Computed values

compound  space group  system  method  result  experimental value
Sn3In14Mg3Y4N24  P3  -  r2SCAN  ρ 6.20 g/cm³; E_hull (compound itself excluded from the hull) 48 meV/atom; cohesive energy per atom 4.21 eV atom⁻¹  -
BaPd2O3  I41/amd  temperature: 900, bands: hse06, carriers: electrons, doping: 19  AMSET without the carriers' screening of phonons (r2SCAN's bands fitted to HSE06's, with spin-orbit coupling)  n-type carrier mobility at 900 K computed with AMSET 2 cm²/Vs; AMSET electron mobility along the second-best axis at 900 K 1 cm²/Vs; POP share of the total electron scattering rate at 900 K (pure crystal) 94 %; electron POP scattering rate at 900 K (undoped crystal) 800.6 per ps; AMSET carrier mobility at an n-type doping level of 10¹⁹ cm⁻³ and T = 900 K 1 cm²/Vs; AMSET n-type conductivity at 900 K for n = 10¹⁹ cm⁻³ 2 S/cm  -
NaMnF3  Pnma  -  r2SCAN+U, at 0 K, by one route  spontaneous polarization 0 μC/cm²  -
AlCa3GeTe2  R3m  -  r2SCAN+rVV10  volume per atom 28.0 Å3/atom  -
Ca3Mg6Si5  P63/m  (10-13) surface  r2SCAN  γ_surf 0.99 J/m^2  -
Fe2Pb2Si2O9  Pbcn  -  r2SCAN+U  rigidity modulus 53 GPa; Young's modulus (Y) 133 GPa  -
Ge4O7F  Imm2  -  r2SCAN  formation energy -1.70 eV atom⁻¹  -
Mn4Si7  P-4c2  temperature: 300  Boltzmann equation in PET-MAD, on a structure that the potential relaxed and DFT didn't  average lattice thermal conductivity at room temperature from the Boltzmann transport equation with a machine-learned potential 2.32 W m-1 K-1; MLIP-BTE lattice thermal conductivity κ_L in the best-conducting direction at room temperature 2.61 W m-1 K-1; lattice thermal conductivity along the least conductive direction at room temperature (BTE, machine-learned potential) 1.75 W m-1 K-1; ratio of κ_L along the most conductive direction to that along the least conductive at room temperature (Boltzmann transport, ML interatomic potential) 1.49; isotopically pure mean κ_L at room temperature (MLIP, BTE) 2.33 W m-1 K-1; mean relative phonon linewidth at room temperature (BTE, machine-learning potential) 2.90 %  MnSi1.75 (alloy): thermal conductivity 2.53 W/(m K) (single crystal, along c, lattice part, Wiedemann-Franz carrier part subtracted)